First-principles data

Within PET-OMat-S+D3(BJ) (machine-learned potential), perovskite rubidium manganese fluoride in Pm-3m (-4.5% biaxial strain in the (001) plane) is found to have a mean atomic volume of 14.9 Å³ per atom.
Within DFT (r2SCAN), ordered Hg0.5Zn0.5S in Cm (-1.5% biaxial strain in the (010) plane) is found to have a mean atomic volume of 22.3 Å³ per atom.
Within PET-MAD-S 1.6+D3(BJ) (machine-learned potential), Sn2Ba3As4 in P21/c (+3.6% uniaxial strain along [001], other dimensions held) is found to have an energy relative to the unstrained structure of 8.688 meV per atom and a tension-positive uniaxial stress of 2.309 GPa.
Sn3Si3N8 in Pm (+2.4% biaxial strain in the (010) plane, other dimensions held) was studied in revTPSS (remark: doubtful), where its directional harmonic mean hole mass ⟨1/mh*⟩⁻¹ equals 1.921 m0.
ordered AlSe0.5S0.5 in P-6m2 (+2.4% biaxial strain in the (0001) plane) was studied in PBE+D3(BJ), where its lowest ω_opt(Γ) (< 0 if imaginary) equals 27.26 cm⁻¹ and its average ε∞ equals 6.227.
Within SCAN, YPd2Si2 in I4/mmm is found to have an electronic density of states near the Fermi level (within about 0.2 eV) of 0.459 states/eV per atom.
ReW3S8 in P-6m2 was studied in WC (remark: doubtful), where its maximum spin magnetic moment on a single atom equals 0.000 μB.
NiAs-type MoN in P63/mmc (+2.4% uniaxial strain along [0001]) was studied in DFT (PBE), where its electronic density of states near the Fermi level (within about 0.2 eV) equals 0.511 states/eV per atom, its average electron speed at the Fermi level equals 6.554 10⁵ m/s, its energy relative to the unstrained structure equals 10.54 meV per atom and its tension-positive uniaxial stress equals 14.19 GPa.
AgNb in P4/mmm (+3% biaxial strain in the (001) plane) was studied in DFT (PBEsol), where its mean atomic volume equals 17.1 Å³ per atom.
Within DFT (LDA), an atomically thin sheet of GaBiSnSe4 (remark: doubtful) is found to have a VBM depth below vacuum of 5.50 eV.
An atomically thin sheet of SnNbS4 was studied in DFT (PBEsol), where its work function φ equals 6.20 eV.
Within MACE-MPA-0 (machine-learned potential), Sn4S5Se3 in Cm is found to have a mean atomic volume of 25.3 Å³ per atom.